First-principles data

compound & space group & case & method & remark & result \\
\hline
Bi$_3$Se$_4$ & - & substitutional S impurity at the Se site (SSe) (3-fold site) in a sheet, 1 out of 16 & GGA-PBE & - & density of states N(E) averaged over approximately E$_F$ ± 0.4 eV 0.325 states/eV per atom \\
Mo$_3$B$_2$ & P4/mbm, #127 & substitutional P impurity at the B site (PB), 1 out of 12 & r²SCAN+SOC & - & density of states N(E) averaged over approximately E$_F$ ± 0.4 eV 0.524 states/eV per atom \\
HfZr2TiSi3Ge & Pm & - & DFT-LDA & - & density of states N(E) averaged over approximately E$_F$ ± 0.4 eV 0.355 states/eV per atom \\
Zr2Si & I4/mcm & Hf substituting for Zr, 1 in 16 & GGA-PBEsol & - & density of states N(E) averaged over approximately E$_F$ ± 0.4 eV 0.564 states/eV per atom \\
NbHf$_2$TiO$_8$ & Pmmm, #47 & - & GGA-PBEsol & doubtful & density of states N(E) averaged over approximately E$_F$ ± 0.4 eV 0.287 states/eV per atom; spin polarization near the Fermi level 23.88 % \\
ZrHfCN & R3m, #160 & - & vdW-DF-cx & - & density of states N(E) averaged over approximately E$_F$ ± 0.4 eV 0.239 states/eV per atom \\
Fe5Co3 & Im-3m & neutral Co vacancy, 32-atom cell & DFT-LDA & - & density of states N(E) averaged over approximately E$_F$ ± 0.4 eV 0.889 states/eV per atom; spin polarization near the Fermi level -37.65 %; net spin magnetisation per cell 69.31 μB; highest spin magnetic moment among all atomic sites 2.578 μB \\
ordered Sn$_{0.5}$Si$_{0.125}$Ge$_{0.375}$ & P3m1, #156 & +3% biaxial strain in the (0001) plane, indexed on the ordered cell & RPBE+D3 & - & density of states N(E) averaged over approximately E$_F$ ± 0.4 eV 0.126 states/eV per atom \\
white tin (Sn) & - & - & GGA-PBE & - & density of states N(E) averaged over approximately E$_F$ ± 0.4 eV 0.505 states/eV per atom \\
Si$_5$Ge$_2$C & P-42m, #111 & - & GFN1-xTB (tight binding) & - & density of states N(E) averaged over approximately E$_F$ ± 0.4 eV 0.174 states/eV per atom \\
PtSSe & P2$_1$/m, #11 & neutral Se vacancy (VSe), supercell of 24 atoms & GFN1-xTB (tight binding) & doubtful: it relaxed to a cell whose proportions differ from the given one's by over 8% & density of states N(E) averaged over approximately E$_F$ ± 0.4 eV 0.351 states/eV per atom \\
AgSe & F-43m, #216 & - & RPBE & - & density of states N(E) averaged over approximately E$_F$ ± 0.4 eV 0.866 states/eV per atom \\
CaF2-type CoSi$_2$ & - & - & GGA-PBE & - & density of states N(E) averaged over approximately E$_F$ ± 0.4 eV 0.367 states/eV per atom \\
GaIn$_3$N$_2$As$_2$ & Pm, #6 & - & RPBE & - & density of states N(E) averaged over approximately E$_F$ ± 0.4 eV 0.121 states/eV per atom \\
Ga$_4$In$_2$As$_5$N & Cm, #8 & - & GGA-PBE & - & density of states N(E) averaged over approximately E$_F$ ± 0.4 eV 0.097 states/eV per atom \\
NbTa$_2$C$_3$ & P-3m1, #164 & neutral Nb vacancy (VNb), supercell of 24 atoms & r²SCAN & - & density of states N(E) averaged over approximately E$_F$ ± 0.4 eV 0.267 states/eV per atom \\